Computed values

[r²SCAN] titanium disilicide (TiSi₂) in Fddd, free-standing 1.24 nm thick (111) film, a the shortest and c the longest lattice parameter, 20-atomic-layer film, Si-terminated top and bottom by a cut 0.28 Å above the next Si layer, O coverage of 4.4 atoms/nm² as an ordered layer on the top face, temperature 300 K, transport direction [1-10], partitioned by atomic-sphere projection (remark: partly reconstructed from the ideal cut): fraction of the ballistic conductance carried by layer 12 from the top (Si) = 1.3 %, fraction of the ballistic conductance carried by layer 13 from the top (Si) = 1.2 %, fraction of the ballistic conductance carried by layer 14 from the top (Si) = 1.1 %, fraction of the ballistic conductance carried by layer 15 from the top (Si) = 1.3 %, fraction of the ballistic conductance carried by layer 16 from the top (Ti) = 13.6 %, fraction of the ballistic conductance carried by layer 17 from the top (Ti) = 15.0 %
[r²SCAN] W2N in I41/amd, free-standing 0.79 nm thick (001) film, 12 atomic layers, both faces W-terminated and cut 0.14 Å above the next N layer, 300 K, current along the more conductive in-plane <100> axis, by projection on atomic spheres: fraction of the ballistic conductance carried by layer 1 from the top (W) = 13.2 %, fraction of the ballistic conductance carried by layer 2 from the top (N) = 1.1 %, fraction of the ballistic conductance carried by layer 3 from the top (W) = 13.5 %, fraction of the ballistic conductance carried by layer 4 from the top (W) = 6.6 %, fraction of the ballistic conductance carried by layer 5 from the top (N) = 1.8 %, fraction of the ballistic conductance carried by layer 6 from the top (W) = 13.9 %
[r²SCAN] HfN in Fm-3m, free-standing 0.48 nm thick (110) film, 3 atomic layers, 300 K, current along [1-10], by projection on atomic spheres (remark: magnetic here, unlike the bulk, perhaps spuriously): relative contribution of atomic layer 1 from the top (hafnium and nitrogen) to the ballistic conductance = 41.8 %, relative contribution of atomic layer 2 from the top (hafnium and nitrogen) to the ballistic conductance = 16.3 %
[r²SCAN] Al₃Hf in I4/mmm, free-standing 1.17 nm thick (112) film, D0_22, 5 atomic layers thick, T = 300 K, transport along [11-1], projected onto atomic spheres: relative contribution of atomic layer 1 from the top (aluminum and hafnium) to the ballistic conductance = 27.9 %, relative contribution of atomic layer 2 from the top (aluminum and hafnium) to the ballistic conductance = 15.5 %, relative contribution of atomic layer 3 from the top (aluminum and hafnium) to the ballistic conductance = 13.2 %